DFT results

Calculations on hexagonal Laves phase WBe2 (r2SCAN structure) with r2SCAN+SOC + Boltzmann transport with a constant mean free path (remark: not checked against measurements) yield a transverse orbital magnetoresistance Δρ/ρ (averaged over three axes, with field times mean free path at 100 T nm) of 2.1 %, a transverse orbital magnetoresistance Δρ/ρ (averaged over three axes, with field times mean free path at 1000 T nm) of 79 %, a longitudinal orbital magnetoresistance Δρ/ρ (averaged over three axes, with field times mean free path at 100 T nm) of 1.1 % and a longitudinal orbital magnetoresistance Δρ/ρ (averaged over three axes, with field times mean free path at 1000 T nm) of 24 %.